Q: What does PBEsol on HSE06 geometries give for a vacancy–Sn defect pair (VGa–SnGa) in GaAs (gallium arsenide) (charge -1, spin 1/2, about C1 symmetry, nucleus: As with 4 Ga at 2.45 to 2.48 Å, 4.09 Å from the atom with the most spin) (remark: probably depends on the cell's size; sensitive to the k-mesh)?
A: The ⁷⁵As nuclear quadrupole coupling constant is 8.64 MHz and the site spin magnetisation (Voronoi-cell integration) is 0.040 electrons.